pristine Cu(111), surface Cu atom (bonded to 9 Cu, and to C of the adsorbate; level with the adsorbate-free surface's top heavy atom) beside intact adsorbed HCHO, coverage 1.14 × 10¹⁴ cm⁻²; RPBE ΔSCF on r2SCAN+rVV10 geometries; binding energy Eb of the copper 2p3/2 level with respect to the Fermi energy after calibration to one experimental line: 932.95 eV; binding energy offset of the copper 2p3/2 photoemission peak from the substrate's own peak: 0.14 eV